Within ωB97M-V/SMD//B3LYP-D4 with no outer waters, the ligand-exchange equilibrium [Ge(OH)4] + C2H4O3 ⇌ [Ge(C2H2O3)(OH)2(H2O)] + H2O in water (ligand, in any protonation state: glycolate) (remark: not checked against measurements, and ωB97M-V/SMD's mean absolute error on binding constants is 8.1 log units) is found to have a log10 of the equilibrium constant at 25 °C of -0.7 and a standard Gibbs energy of reaction at 25 °C of 4.1 kJ/mol.
Within LC-ωPBE-D3(BJ)/SMD//B3LYP-D4 with no outer waters, the ligand-exchange equilibrium [VOF3(HF)(H2O)] + HF ⇌ [VF5(H2O)] + H2O in water (remark: not checked against measurements, and ωB97M-V/SMD's mean absolute error on binding constants is 8.1 log units) is found to have a log10 of the equilibrium constant at 25 °C of -14.4.
Within ωB97M-V/C-PCM//B3LYP-D4 with no outer waters, the aqueous equilibrium [TaF5(OH)]⁻ + HF ⇌ [TaF6]⁻ + H2O (remark: not checked against measurements, and ωB97M-V/SMD's mean absolute error on binding constants is 8.1 log units) is found to have a log10 of the equilibrium constant at 25 °C of 6.8.
Within r2SCAN-D4/SMD//B3LYP-D4 with no outer waters, the ligand-exchange equilibrium [TaO(OH)3(H2O)2] + CH2O2 ⇌ [Ta(CHO2)(OH)4(H2O)] + H2O in water (ligand, in any protonation state: formate) (remark: not checked against measurements, and ωB97M-V/SMD's mean absolute error on binding constants is 8.1 log units) is found to have a log10 of the equilibrium constant at 25 °C of 5.9.
the ligand exchange [Zr(OH)4(H2O)2] + H2O2 → [Zr(O2)(OH)2(H2O)2] + 2 H2O in water (ligand, in any protonation state: peroxide) was studied in r2SCAN-D4/SMD//B3LYP-D4 with 12 explicit outer waters (remark: not checked against measurements, and ωB97M-V/SMD's mean absolute error on binding constants is 1.8 log units), where its log10 of the equilibrium constant at 25 °C equals 1.8.
Within PBE0-D3(BJ)/SMD//B3LYP-D4 with no outer waters, the aqueous equilibrium [SiO2(OH)2]²⁻ + C2H5NO2 ⇌ [SiO(C2H3NO2)(OH)2]²⁻ + H2O (ligand, in any protonation state: acetohydroxamate) (remark: not checked against measurements, and ωB97M-V/SMD's mean absolute error on binding constants is 8.1 log units) is found to have a log10 of the equilibrium constant at 25 °C of 4.2.
Within ωB97M-V/SMD//B3LYP-D4 with no outer waters and a literature proton hydration energy, the ligand exchange reaction [WO2Cl(OH)3]²⁻ + Cl⁻ + H⁺ → [WO2Cl2(OH)2]²⁻ + H2O in water (remark: not checked against measurements, and ωB97M-V/SMD's mean absolute error on binding constants is 8.1 log units) is found to have a log10 of the equilibrium constant at 25 °C of 9.1 and a standard Gibbs energy of reaction at 25 °C of -52.0 kJ/mol.
Within ωB97M-V/SMD//B3LYP-D4 with 12 explicit outer waters, the ligand exchange [TaO(OH)3(H2O)2] + C6H6O2 → [Ta(C6H4O2)(OH)3(H2O)] + 2 H2O in water (ligand, in any protonation state: catecholate) (remark: not checked against measurements, and ωB97M-V/SMD's mean absolute error on binding constants is 1.8 log units) is found to have a log10 of the equilibrium constant at 25 °C of 5.1 and a standard Gibbs energy of reaction at 25 °C of -29.1 kJ/mol.
Within DLPNO-CCSD(T)/CBS//B3LYP-D4 plus ωB97M-V/SMD solvation with no outer waters, the ligand-exchange equilibrium [WOF3(OH)(H2O)] + HF ⇌ [WOF4(H2O)] + H2O in water (remark: not checked against measurements, and ωB97M-V/SMD's mean absolute error on binding constants is 8.1 log units) is found to have a log10 of the equilibrium constant at 25 °C of 1.6.
Within ωB97M-V/SMD//B3LYP-D4 with 12 explicit outer waters plus a DLPNO-CCSD(T) correction found without them, the ligand-exchange equilibrium [Hf(OH)4(H2O)2] + H4SiO4 ⇌ [Hf(H3SiO4)(OH)3(H2O)2] + H2O in water (ligand, in any protonation state: silicate) (remark: not checked against measurements, and ωB97M-V/SMD's mean absolute error on binding constants is 1.8 log units) is found to have a log10 of the equilibrium constant at 25 °C of 4.0.
Within ωB97M-V/C-PCM//B3LYP-D4 with no outer waters and a literature proton hydration energy, the aqueous equilibrium [Ti(OH)4(H2O)2] + NO3⁻ + H⁺ ⇌ [TiO(NO3)(OH)(H2O)3] + H2O (ligand, in any protonation state: nitrate) (remark: not checked against measurements, and ωB97M-V/SMD's mean absolute error on binding constants is 8.1 log units) is found to have a log10 of the equilibrium constant at 25 °C of 1.0.
the ligand exchange [Zr(OH)4(H2O)2] + C2H5NO2 → [Zr(C2H4NO2)(OH)3(H2O)] + 2 H2O in water (ligand, in any protonation state: glycinate) was studied in LC-ωPBE-D3(BJ)/SMD//B3LYP-D4 with no outer waters (remark: not checked against measurements, and ωB97M-V/SMD's mean absolute error on binding constants is 8.1 log units), where its log10 of the equilibrium constant at 25 °C equals 7.8.